Calculated properties

Na₂CuAsS₄ (space group I-42m) was studied in HSE, where its cell volume per atom equals 23.1 Å^3/atom.